Computed values

* low-density non-crystalline InGaZnO4 (mass density 4.75 g/cm³), In atom (bonded to 4 O at 2.03 to 2.25 Å), undefected host, quenched structure no. 3: r2SCAN with semicore states (remark: such values missed their lab check, which had only other elements; a learned potential made the glass) ¹¹⁵In C_Q 425 MHz